First-principles data

PBEsol gives anatase TiO2 with 1 Al for Ti and 1 Ta for Ti in 16 formula units (lowest arrangement found, stress-free, space group Pmm2, the ideal anatase cell's axes a ≤ b, single domain at 0 K and fixed strain) (remark: the same calculation in r2SCAN+rVV10 missed its lab check) a ΔD/(ε$_0$ ΔE) along b between E = ±1 MV/cm of 54.3, a P$_{ind}$ along b at 1 MV/cm of 4.72 μC/cm² and a charged energy density for a b-axis field of 1 MV/cm of 2.34 J/cm³.
r²SCAN predicts that a Zn atom (neighbours O at 1.84, 1.87 and 1.92 Å; nearest metal Zn at 2.89 Å; 2.66 Å from the defect) at an O vacancy (charge +2; the missing O was bonded to 3 In and 2 Zn; nearest metals In at 2.5 Å, In at 2.5 Å, Zn at 2.5 Å, In at 2.6 Å and Zn at 2.7 Å) in amorphous In-Zn-O with In:Zn = 1:5 (remark: not checked against measurements; a learned potential made the glass; without the cell's charged background, about 0.2 eV higher per unit of positive charge; with the core hole its sign may differ) has an initial-state Zn 1s core-level shift (CLS) from the mean Zn binding energy in the defect-free film of 0.78 eV and an initial-state Zn 1s core-level shift (CLS) from the same atom's binding energy in the pristine structure of 0.98 eV.
harmonic transition-state theory on r2SCAN+rVV10//rev-vdW-DF2 gives the reaction Mo((CH3)3CN)2(N(CH3)2)2(NH)* + H* → Mo((CH3)3CN)2(N(CH3)2)(NH)* + HN(CH3)2* on Mo/N-terminated β-Mo2N(001) (remark: the same calculation in rev-vdW-DF2 missed its lab check on barriers) a log10 of the forward rate coefficient in s⁻¹ per surface site at 200 °C, for unit coverages of the reactants of -6.4, a log10 of the forward rate coefficient in s⁻¹ per surface site at 300 °C, for unit coverages of the reactants of -2.9 and a log10 of the forward rate coefficient in s⁻¹ per surface site at 400 °C, for unit coverages of the reactants of -0.4.
HSE06 ΔSCF on r2SCAN+rVV10 geometries predicts that an O atom (in CH3O; bonded to C, and to Ga of the surface; accepting an H bond from O) of reacted MeOH (split into CH3O (on Ga) and H (on O)) on amorphous InGaZnO4 with 6.9 OH per nm² (coverage 0.86 per nm²) (remark: its lab check passed, but had no case like this; one small patch, and a learned potential made the glass; the surface is metastable, as it has a lower form; other products may be lower) has an E$_B$(O 1s) (adsorbate-free surface E$_{vac}$ = 0, calibrated to one experimental line) of 536.00 eV and an O 1s chemical shift referenced to the substrate's own O 1s line of 1.46 eV.